DFT results

Calculations on one bromine atom captured by a single vacancy in Ta (Im-3m) (Br coordination: 11 Ta, incl. E_f(vacancy), Br source: Br2 gas) with r²SCAN+rVV10 on rescaled r²SCAN geometries (remark: not checked against measurements) yield a solution energy (without zero-point energy) of 1.84 eV and a solution energy (with zero-point energy from r2SCAN) of 1.85 eV.

With DFT-r2SCAN, we obtain for an Ir atom dissolved interstitially in amorphous MgAl2O4 (q = 0, ensemble mean over amorphous models, lowest-energy site in each) (remark: not checked against measurements; a learned potential made the glass) a solution energy (against bulk Ir) of 4.56 eV and a solution energy (against a free Ir atom) of -2.54 eV.